Computed values

NiCu3Ru2W2 (Fmmm) | MACE-MPA-0 (machine-learned potential) | V/N 13 Å^3/atom